First-principles data

formula, system, theory, remark, highest harmonic vibrational wavenumber of the guest in the rigid glass [cm^-1], 2nd largest harmonic wavenumber of the guest species with the host immobilized [cm^-1], 3rd highest harmonic frequency of the guest (host atoms fixed) [cm^-1], 4th highest harmonic frequency from the guest-only partial Hessian [cm^-1], 5th highest harmonic frequency from the guest-only partial Hessian [cm^-1]
a-GeS2, "one HCl molecule, at the transition state in the bottleneck of one simulation cell, centered 2.56 Å from the nearest atom of the unperturbed glass, shortest contact H···S 1.97 Å", r²SCAN+rVV10, "a learned potential made the glass; for the intact gas, which may also react with the glass", 2280, 530, 460, 190, 160
a-Y2O3, "one N2 molecule, at one cell's bottleneck, in a ring of 4 Y and 4 O atoms, centred 1.33 Å from the nearest atom of the undisturbed glass, closest contact N to O 2.00 Å, at the transition state", r²SCAN+rVV10, "a learned potential made the glass; bonds of the glass change; the gas is partly an ion, which semilocal DFT favours; a lower path may be missing", 2220, 490, 350, 300, 270